Simulation summary

Q: What does AM05 give for W$_5$MoN$_6$ (No. 156)?
A: The average DOS within approximately ±0.4 eV of the Fermi level is 0.660 states/eV per atom.

Q: What does optB88-vdW give for ZnAu (No. 166) (SL with (m, n) = (1, 1))?
A: The average DOS within approximately ±0.4 eV of the Fermi level is 0.305 states/eV per atom.

Task: estimate the DFT-LDA result for AgCuIn$_4$ (No. 123).
Answer: average DOS within approximately ±0.4 eV of the Fermi level 0.362 states/eV per atom

Q: What does r²SCAN+rVV10 give for MnSnNi10 (C2/m)?
A: The average DOS within approximately ±0.4 eV of the Fermi level is 0.850 states/eV per atom, the degree of spin polarisation around E$_F$ is -52.07 % and the largest on-site spin moment is 3.695 Bohr magnetons.

Q: What does GAM give for V$_3$MoW (No. 63)?
A: The average DOS within approximately ±0.4 eV of the Fermi level is 1.125 states/eV per atom and the mixing energy relative to V$_3$W$_2$ and V$_3$Mo$_2$ in the I4/mmm structure is 5.030 meV/atom.

Q: What does r2SCAN meta-GGA give for ZrTi (P-3m1) (2 + 2 superlattice)?
A: The average DOS within approximately ±0.4 eV of the Fermi level is 1.147 states/eV per atom, the directionally averaged bare plasma frequency is 3.423 eV, the intraband plasma energy for polarisation parallel to the basal plane is 3.747 eV, the c-axis Drude plasma frequency is 2.659 eV, the product of resistivity and electron mean free path, averaged over directions is 16.20 10⁻¹⁶ Ω m² and the in-plane ρλ product is 13.78 10⁻¹⁶ Ω m².

Task: estimate the DFT (PBEsol) result for Pt2Co5NiGe4 (Fmm2).
Answer: average DOS within approximately ±0.4 eV of the Fermi level 0.998 states/eV per atom, degree of spin polarisation around E$_F$ -56.70 %, highest zone-center phonon frequency of the computed cell 343.5 cm⁻¹, largest on-site spin moment 1.093 Bohr magnetons and mixing energy relative to PtNi$_3$Ge$_2$ and PtCo$_3$Ge$_2$ in the P4mm structure 9.211 meV/atom

Q: What does DFT (PBEsol) give for Al3N2As (P63mc)?
A: The average DOS within approximately ±0.4 eV of the Fermi level is 0.177 states/eV per atom.

Task: estimate the GAM result for NiPdIn$_2$ (No. 123).
Answer: average DOS within approximately ±0.4 eV of the Fermi level 0.450 states/eV per atom and mixing energy relative to PdIn and NiIn in the Pm$\bar{3}$m structure 27.44 meV/atom

Task: estimate the rVV10 result for Zr4S3SeTe4 (P3m1).
Answer: average DOS within approximately ±0.4 eV of the Fermi level 0.349 states/eV per atom, polycrystalline shear modulus in the Voigt-Reuss-Hill approximation 15.63 GPa, Young's modulus (Voigt–Reuss–Hill average) 40.26 GPa, elastic stiffness constant C$_{11}$ 84.57 GPa, elastic stiffness constant C$_{12}$ 22.07 GPa and elastic stiffness constant C$_{13}$ 14.23 GPa

Q: What does WC give for Sc$_6$Se$_5$S (No. 189)?
A: The average DOS within approximately ±0.4 eV of the Fermi level is 0.697 states/eV per atom.

Q: What does r²SCAN+rVV10 give for Cu$_3$AgIn$_2$ (No. 1)?
A: The average DOS within approximately ±0.4 eV of the Fermi level is 0.206 states/eV per atom.

Q: What does TASK give for Au$_2$In$_5$Sn$_3$ (No. 1) (remark: doubtful)?
A: The average DOS within approximately ±0.4 eV of the Fermi level is 0.357 states/eV per atom.

Q: What does DFT (PBEsol) give for TaCr2 (I41/amd)?
A: The average DOS within approximately ±0.4 eV of the Fermi level is 1.054 states/eV per atom.

Q: What does LAK give for TiTa2AlC2 (P63/mmc)?
A: The average DOS within approximately ±0.4 eV of the Fermi level is 0.267 states/eV per atom.

Task: estimate the AM05 result for Ti$_4$SiGe$_3$ (No. 8).
Answer: average DOS within approximately ±0.4 eV of the Fermi level 0.521 states/eV per atom

Task: estimate the HSE06 hybrid DFT result for Y$_2$TiAlC (No. 123).
Answer: average DOS within approximately ±0.4 eV of the Fermi level 0.519 states/eV per atom

Q: What does r2SCAN meta-GGA give for W4AlC (I422)?
A: The average DOS within approximately ±0.4 eV of the Fermi level is 0.552 states/eV per atom and the highest zone-center phonon frequency of the computed cell is 529.8 cm⁻¹.

Task: estimate the DFT-LDA result for NbFeNiIn (Imm2).
Answer: average DOS within approximately ±0.4 eV of the Fermi level 0.901 states/eV per atom, degree of spin polarisation around E$_F$ -8.35 % and largest on-site spin moment 1.199 Bohr magnetons

Q: What does DFT (PBEsol) give for Si$_5$C (No. 8)?
A: The average DOS within approximately ±0.4 eV of the Fermi level is 0.144 states/eV per atom.

Q: What does optB86b-vdW give for Ti$_3$RuAl$_2$ (No. 123)?
A: The average DOS within approximately ±0.4 eV of the Fermi level is 0.966 states/eV per atom.

Task: estimate the r2SCAN meta-GGA result for Sr$_2$Co$_6$AlGa$_3$ (No. 187).
Answer: average DOS within approximately ±0.4 eV of the Fermi level 0.549 states/eV per atom, degree of spin polarisation around E$_F$ -43.57 %, highest zone-center phonon frequency of the computed cell 356.8 cm⁻¹, largest on-site spin moment 1.467 Bohr magnetons and mixing energy relative to SrCo$_3$Ga$_2$ and SrCo$_3$Al$_2$ in the P6/mmm structure 1.292 meV/atom

Q: What does DFT-LDA give for Pd2AlGa (P4/mmm)?
A: The average DOS within approximately ±0.4 eV of the Fermi level is 0.326 states/eV per atom.

Q: What does r2SCAN meta-GGA give for TaPd$_2$ (No. 63) (remark: doubtful)?
A: The average DOS within approximately ±0.4 eV of the Fermi level is 0.469 states/eV per atom, the polycrystalline shear modulus in the Voigt-Reuss-Hill approximation is 65.90 GPa, the Young's modulus (Voigt–Reuss–Hill average) is 180.1 GPa, the highest zone-center phonon frequency of the computed cell is 220.4 cm⁻¹, the Poisson's ratio (Voigt–Reuss–Hill average) is 0.367 and the longitudinal sound velocity v$_l$ (polycrystalline) is 4.763 km s⁻¹.

Q: What does HSE06 hybrid DFT give for Sc$_2$HfIn$_3$ (No. 123) (remark: doubtful: the cells may be in different spin or electronic states, so their differences needn't come from the stated change)?
A: The average DOS within approximately ±0.4 eV of the Fermi level is 0.616 states/eV per atom.

Q: What does DFT-LDA give for CuMoO$_4$-III (-1.5% biaxial strain parallel to (010)) (remark: not the ground state)?
A: The average DOS within approximately ±0.4 eV of the Fermi level is 0.381 states/eV per atom and the largest on-site spin moment is 0.000 Bohr magnetons.

Q: What does DFT-LDA give for ZrTi2ZnIn2 (I4/mmm)?
A: The average DOS within approximately ±0.4 eV of the Fermi level is 0.913 states/eV per atom.

Task: estimate the DFT-LDA result for Sc$_4$Zn$_3$AgSn$_4$ (No. 44).
Answer: average DOS within approximately ±0.4 eV of the Fermi level 0.458 states/eV per atom

Task: estimate the AM05 result for In6Sb2Se3S (Amm2).
Answer: average DOS within approximately ±0.4 eV of the Fermi level 0.333 states/eV per atom

Task: estimate the SCAN result for In$_2$B$_2$As$_3$Sb (No. 8).
Answer: average DOS within approximately ±0.4 eV of the Fermi level 0.159 states/eV per atom

Q: What does SOGGA give for TiCu (No. 47) (same cell size and shape as TiIr)?
A: The average DOS within approximately ±0.4 eV of the Fermi level is 1.233 states/eV per atom, the degree of spin polarisation around E$_F$ is 7.89 % and the largest on-site spin moment is 0.572 Bohr magnetons.

Task: estimate the optPBE-vdW result for Ta$_3$NbSb$_4$O$_4$ (No. 1).
Answer: average DOS within approximately ±0.4 eV of the Fermi level 0.436 states/eV per atom